Simulation summary

| Formula | Case | Functional | Remark | Result |
|---|---|---|---|---|
| Ru(0001) (clean surface) | reaction [C2H3O2]* + Ru(tmm)(CO)3 → [C2H3O2]Ru(tmm)(CO)2* + CO (Ru(tmm)(CO)3 = tricarbonyl(trimethylenemethane)ruthenium) at a full inhibitor layer of acetic acid (bound by AcOH → C2H3O2* + ½ H2; 7.6 per nm²), less one molecule per cell,, surface cell area 1.57 nm², p = 10 Pa | transition-state theory on rev-vdW-DF2//r²SCAN+rVV10 | not checked against measurements; an unconfirmed saddle; with estimated vibrations | log10 of the net rate per site in s⁻¹ at 150 °C, for this reaction in the absence of competing ones -25.5; log10 of the net rate per site in s⁻¹ at 250 °C, for this reaction in the absence of competing ones -20.9; log10 of the net rate per site in s⁻¹ at 350 °C, for this reaction in the absence of competing ones -17.7 |
| SiOCH, modeled as methylated amorphous SiO2 with 2.8 Si-CH3 and 1.4 OH per nm² | reaction C4H12NSi* + H2O → C4H13NOSi + H* at a full inhibitor layer of bis(dimethylamino)dimethylsilane (bound by SiMe2(NMe2)2 + H* → SiC4H12N* + C2H7N; 0.7 per nm²), surface cell area 1.45 nm², p = 10 Pa | transition-state theory on optB88-vdW//r²SCAN+rVV10 | r2SCAN+rVV10 missed its lab check on layers' densities and losses; one patch of a glass that a learned potential made; the slab may have a lower form | log10 of the net rate per site in s⁻¹ at 150 °C, for this reaction in the absence of competing ones -15.5; log10 of the net rate per site in s⁻¹ at 250 °C, for this reaction in the absence of competing ones -12.6; log10 of the net rate per site in s⁻¹ at 350 °C, for this reaction in the absence of competing ones -10.6; log10 of the net rate per site in s⁻¹ at 450 °C, for this reaction in the absence of competing ones -9.2 |
| OH-terminated amorphous Al2O3 (7.2 OH nm⁻²) | reaction benzaldehyde → benzaldehyde* (bound by its C and its O), surface cell area 1.11 nm², p = 10 Pa | transition-state theory on HSE06-D3(BJ)//r²SCAN+rVV10 | r2SCAN+rVV10 missed its lab check on sticking probabilities; one patch of a glass that a learned potential made; the product can fall back, so it assumes a further step that takes 1 s; the product is barely a minimum; the slab has a lower form; with estimated vibrations | log10 of the net rate per site in s⁻¹ at 150 °C, for this reaction in the absence of competing ones -12.7; log10 of the net rate per site in s⁻¹ at 250 °C, for this reaction in the absence of competing ones -13.2; log10 of the net rate per site in s⁻¹ at 350 °C, for this reaction in the absence of competing ones -13.5; log10 of the net rate per site in s⁻¹ at 450 °C, for this reaction in the absence of competing ones -13.8 |
| amorphous Si3N4 with surface densities of 4.3 NH2 and 4.3 NH per nm² | reaction N-H* + Ru(EtCp)2 → N-Ru(EtCp)* + EtCpH (Ru(EtCp)2 = bis(ethylcyclopentadienyl)ruthenium) at a full inhibitor layer of butylamine (bound by BuNH2 → C4H11N*; 1.7 per nm²), surface cell area 1.16 nm², p = 10 Pa | transition-state theory on r²SCAN+rVV10 | not checked against measurements; an unconfirmed saddle; its edge-sharing tetrahedra may be unusually reactive; one patch of a glass that a learned potential made; the slab has a lower form; with estimated vibrations | log10 of the net rate per site in s⁻¹ at 150 °C, for this reaction in the absence of competing ones -19.2; log10 of the net rate per site in s⁻¹ at 250 °C, for this reaction in the absence of competing ones -15.7; log10 of the net rate per site in s⁻¹ at 350 °C, for this reaction in the absence of competing ones -13.4 |
| OH-terminated amorphous HfO2 (6.7 OH nm⁻²) | reaction [C2H3O2]* + Ru(tmm)(CO)3 → [C2H3O2]Ru(tmm)(CO)2* + CO (Ru(tmm)(CO)3 = tricarbonyl(trimethylenemethane)ruthenium) at a full inhibitor layer of acetic acid (bound by AcOH + OH* → C2H3O2* + H2O; 6.7 per nm²), less one molecule per cell,, surface cell area 1.19 nm², p = 10 Pa | transition-state theory on r²SCAN+rVV10 | not checked against measurements; an unconfirmed saddle; one patch of a glass that a learned potential made; with estimated vibrations | log10 of the net rate per site in s⁻¹ at 150 °C, for this reaction in the absence of competing ones -16.3; log10 of the net rate per site in s⁻¹ at 250 °C, for this reaction in the absence of competing ones -13.3; log10 of the net rate per site in s⁻¹ at 350 °C, for this reaction in the absence of competing ones -11.2 |
| W(110) (clean surface) | reaction HfCl4 → HfCl3* + Cl* at a full inhibitor layer of ethanethiol (bound by EtSH → C2H5S* + ½ H2; 6.1 per nm²), less one molecule per cell,, surface cell area 1.48 nm², p = 10 Pa | transition-state theory on optB88-vdW//r²SCAN+rVV10 | not checked against measurements; from a constrained structure, not a true saddle; the product can fall back, so it assumes a further step that takes 1 s; the top may be a constrained point on the way into the layer; with estimated vibrations | log10 of the net rate per site in s⁻¹ at 150 °C, for this reaction in the absence of competing ones -1.0; log10 of the net rate per site in s⁻¹ at 250 °C, for this reaction in the absence of competing ones -3.5; log10 of the net rate per site in s⁻¹ at 350 °C, for this reaction in the absence of competing ones -5.1 |
| clean TiN (100) facet | reaction RuCp2 → C10H9Ru* + H* (by C-H scission, on the surface's metal atoms; RuCp2 = bis(cyclopentadienyl)ruthenium) at a full inhibitor layer of bis(dimethylamino)dimethylsilane (bound by SiMe2(NMe2)2 → SiC4H12N* + C2H6N*; 1.1 per nm²), surface cell area 1.78 nm², p = 10 Pa | transition-state theory on optB88-vdW//r²SCAN+rVV10 | not checked against measurements; assumes that the H is carried off; its electronic state is in doubt; with estimated vibrations | log10 of the net rate per site in s⁻¹ at 150 °C, for this reaction in the absence of competing ones -12.5; log10 of the net rate per site in s⁻¹ at 250 °C, for this reaction in the absence of competing ones -10.1; log10 of the net rate per site in s⁻¹ at 350 °C, for this reaction in the absence of competing ones -8.4 |
| bare Cu(111) | reaction Ru(EtCp)2 → Ru(EtCp)* + EtCp* (Ru(EtCp)2 = bis(ethylcyclopentadienyl)ruthenium) at a full inhibitor layer of benzotriazole (bound by benzotriazole → C6H4N3* + ½ H2; 4.7 per nm²), 1.48 nm² cell, gas at 10 Pa | transition-state theory on rev-vdW-DF2//r²SCAN+rVV10 | not checked against measurements; a surface atom is drawn up, over an unknown barrier; from a constrained structure, not a true saddle; the final products' energy is unknown; with estimated vibrations | log10 of the net rate per site in s⁻¹ at 150 °C, for this reaction in the absence of competing ones -45.4; log10 of the net rate per site in s⁻¹ at 250 °C, for this reaction in the absence of competing ones -36.8; log10 of the net rate per site in s⁻¹ at 350 °C, for this reaction in the absence of competing ones -31.0 |